DFT results

[HSE06] baddeleyite-type hafnium oxide, C-W pair (C_O–W_Hf), charge -2, spin 1, on the O site with 4 Hf at a mean 2.20 Å, about C1 symmetry, nucleus: Hf with 7 O at 2.02 to 2.31 Å, 3.29 Å from the atom with the most spin (remark: hardly checked against measurements for such a metal; the isotropic part lacks core polarization): isotropic hyperfine coupling constant of ¹⁷⁷Hf = 7.01 MHz, ¹⁷⁷Hf anisotropic hyperfine parameter b (A∥ = a + 2b) = 0.17 MHz